r2SCAN gives 99Ru Mössbauer spectroscopy of W₂RuB₂ in Immm, orthorhombic a δ(Ru) relative to metallic Ru of -0.10 mm/s, a ruthenium nuclear quadrupole coupling e²Qq of 0.45 mm/s, a Vzz(Ru) of 5.76 ×10²¹ V/m² and a (Vxx − Vyy)/Vzz at the Ru site of 0.22.
r2SCAN predicts that 99Ru Mössbauer spectroscopy of La₅Ru₃Ga₂ in I2₁3, cubic has a δ(Ru) relative to metallic Ru of -0.01 mm/s, a ruthenium nuclear quadrupole coupling e²Qq of -1.22 mm/s, a Vzz(Ru) of -15.8 ×10²¹ V/m² and a (Vxx − Vyy)/Vzz at the Ru site of 0.80.
r2SCAN gives 99Ru Mössbauer spectroscopy of HfRuSb in F4̄3m, cubic a δ(Ru) relative to metallic Ru of -0.24 mm/s and a ruthenium nuclear quadrupole coupling e²Qq of 0.00 mm/s.
r2SCAN predicts that 99Ru Mössbauer spectroscopy of RuRh₃ in P4/mmm, tetragonal has a δ(Ru) relative to metallic Ru of -0.03 mm/s, a ruthenium nuclear quadrupole coupling e²Qq of -0.07 mm/s, a Vzz(Ru) of -0.95 ×10²¹ V/m² and a (Vxx − Vyy)/Vzz at the Ru site of 0.00.
r2SCAN gives 99Ru Mössbauer spectroscopy of Ti₄RuZn₃ in P4/mmm, tetragonal a δ(Ru) relative to metallic Ru of 0.09 mm/s, a ruthenium nuclear quadrupole coupling e²Qq of -0.07 mm/s, a Vzz(Ru) of -0.95 ×10²¹ V/m² and a (Vxx − Vyy)/Vzz at the Ru site of 0.00.
r²SCAN+rVV10 gives 99Ru Mössbauer spectroscopy of La₄RuSe₃ in P2/c, monoclinic a δ(Ru) relative to metallic Ru of 0.55 mm/s, a ruthenium nuclear quadrupole coupling e²Qq of -0.93 mm/s, a Vzz(Ru) of -11.9 ×10²¹ V/m² and a (Vxx − Vyy)/Vzz at the Ru site of 0.00.
r2SCAN predicts that 99Ru Mössbauer spectroscopy of Sr₂LaRuO₆ in P2₁/c, monoclinic has a δ(Ru) relative to metallic Ru of 0.06 mm/s, a ruthenium nuclear quadrupole coupling e²Qq of 0.08 mm/s, a Vzz(Ru) of 1.01 ×10²¹ V/m² and a (Vxx − Vyy)/Vzz at the Ru site of 0.68.
r2SCAN gives the 99Ru Mössbauer spectrum of Sc2Co3Ru in R-3m a δ(Ru) relative to metallic Ru of 0.23 mm/s, a ruthenium nuclear quadrupole coupling e²Qq of -0.46 mm/s, a Vzz(Ru) of -5.95 ×10²¹ V/m² and a (Vxx − Vyy)/Vzz at the Ru site of 0.00.
r2SCAN predicts that 99Ru Mössbauer spectroscopy of La₂GeRuO₈ in C2, monoclinic has a δ(Ru) relative to metallic Ru of 0.32 mm/s, a ruthenium nuclear quadrupole coupling e²Qq of 1.06 mm/s, a Vzz(Ru) of 13.7 ×10²¹ V/m² and a (Vxx − Vyy)/Vzz at the Ru site of 0.46.
r2SCAN gives the 99Ru Mössbauer spectrum of LiSrRu2O8 in C2/m a δ(Ru) relative to metallic Ru of 0.61 mm/s, a ruthenium nuclear quadrupole coupling e²Qq of -0.22 mm/s, a Vzz(Ru) of -2.90 ×10²¹ V/m² and a (Vxx − Vyy)/Vzz at the Ru site of 0.38.
r2SCAN predicts that 99Ru Mössbauer spectroscopy of Ra₂LaRuO₆ in Fm3̄m, cubic has a δ(Ru) relative to metallic Ru of 0.08 mm/s, a ruthenium nuclear quadrupole coupling e²Qq of 0.00 mm/s, a Vzz(Ru) of 0.029 ×10²¹ V/m² and a (Vxx − Vyy)/Vzz at the Ru site of 0.07.
r2SCAN predicts that 99Ru Mössbauer spectroscopy of LaCo₂Ru in R3m, rhombohedral has a δ(Ru) relative to metallic Ru of 0.17 mm/s, a ruthenium nuclear quadrupole coupling e²Qq of 0.67 mm/s, a Vzz(Ru) of 8.68 ×10²¹ V/m² and a (Vxx − Vyy)/Vzz at the Ru site of 0.00.